Calculated properties

With DFT (r2SCAN), we obtain for mullite-type Bi2Al4O9 (300 K) a median free path (heat carriers) of 99 nm, a median speed (heat carriers) of 2.8 km/s and a median lifetime (heat carriers) of 35 ps.
With DFT (r2SCAN), we obtain for Sr6CaSn(BO3)6 (R-3) (300 K) a median free path (heat carriers) of 19 nm, a median speed (heat carriers) of 2.8 km/s and a median lifetime (heat carriers) of 4.9 ps.
With r2SCAN+U, we obtain for Co2(OH)3Br (C2/m) (at 300 K) a median free path (heat carriers) of 25 nm, a median speed (heat carriers) of 2.5 km/s and a median lifetime (heat carriers) of 8.9 ps.
With DFT (r2SCAN), we obtain for NaNiH3 (Pm-3m) (300 K) a median free path (heat carriers) of 49 nm, a median speed (heat carriers) of 3.2 km/s and a median lifetime (heat carriers) of 14 ps.
Calculations on calcite-type GaBO3 (R-3c) (at 600 K) with DFT (r2SCAN) yield a median free path (heat carriers) of 14 nm, a median speed (heat carriers) of 4.3 km/s and a median lifetime (heat carriers) of 3.5 ps.
With r2SCAN+rVV10, we obtain for AgMgGaSe3 (Cm) (300 K) a median free path (heat carriers) of 15 nm, a median speed (heat carriers) of 1.7 km/s and a median lifetime (heat carriers) of 8.7 ps.
Calculations on CaLa4Si3O13 (P63) (600 K) with DFT (r2SCAN) yield a median free path (heat carriers) of 11 nm, a median speed (heat carriers) of 2.9 km/s and a median lifetime (heat carriers) of 3.2 ps.
Calculations on ZnRu2O6 (P321) (at 300 K) with DFT (r2SCAN) yield a median free path (heat carriers) of 82 nm, a median speed (heat carriers) of 3.8 km/s and a median lifetime (heat carriers) of 22 ps.